Calculations on a neutral Li vacancy (next to 4 Li and 4 Sb) in Li2PdSb (F-43m) (32-atom cell) with PBEsol yield a density of states within about 0.4 eV of the Fermi level of 0.328 states/eV per atom. Calculations on Li substituting for Ag in PtAgCu8Al2 (P1) (1 in 4) with PBEsol yield a density of states within about 0.4 eV of the Fermi level of 0.278 states/eV per atom. Calculations on La(Y) in Sc7Y (Fm-3m) (1 in 4) with r²SCAN+SOC yield a density of states within about 0.4 eV of the Fermi level of 1.732 states/eV per atom. Calculations on a neutral O vacancy (4-fold site) in Ca2IrO4 (Cmmm) (28-atom cell) with r2SCAN yield a density of states within about 0.4 eV of the Fermi level of 0.444 states/eV per atom. With vdW-DF-C09, we obtain for Al(Si) in IrSiTa (Pnma) (1 in 8) a density of states within about 0.4 eV of the Fermi level of 0.373 states/eV per atom. Calculations on Ca2In3Pt2Sn (Cm) with mBEEF yield a density of states within about 0.4 eV of the Fermi level of 0.346 states/eV per atom. Calculations on a neutral Sb vacancy (4-fold site) in MgLaSb2 (P4/nmm) (32-atom cell) with HSEsol yield a density of states within about 0.4 eV of the Fermi level of 0.376 states/eV per atom. Calculations on Va(Ca)^{0} (next to 3 Au and 4 Pt) in AuCa2Pt (Amm2) (24-atom cell) with r2SCAN yield a density of states within about 0.4 eV of the Fermi level of 0.322 states/eV per atom.